* fergusonite lanthanum niobate: r2SCAN formation energy -3.42 eV/atom
* RuGaO3 (R32): r2SCAN density 7.22 g/cm³, energy above competing phases 110 meV/atom, cohesive energy 5.00 eV/atom
* Ga8Co5 (P4/mmm): r2SCAN volume 13.7 Å³/atom
* BaSr2Cu3O6 (P6/mmm): r²SCAN+U (remark: the magnetic order is undecided) largest atomic moment 0.55 μB, magnetisation 0.00 T, lead of parallel spins over the best other order -102 meV per magnetic atom
* RuNaO2F2 (I-42m): r2SCAN density 4.34 g/cm³, cohesive energy 4.33 eV/atom
* GeO2 (germanium dioxide) (I4_1/amd): DD-RSH-CAM with spin-orbit coupling computed excess of the least direct gap over the band gap by DD-RSH-CAM 0.66 eV
* CaMoN3 (C2/m): r2SCAN volume 14.0 Å³/atom
* ScFe6Si6 (P6/mmm): PBEsol bulk modulus 204 GPa
* Ti2MnZnGa4 (P4/mmm): PBEsol volume 14.2 Å³/atom
* Be19SiN10S2 (P6_3/mmc): r2SCAN volume 7.9 Å³/atom
* WAg4O5 (I-4): HSE06 formation energy -0.89 eV/atom
* NiSc3O6 (P-1): r²SCAN+U formation energy -3.17 eV/atom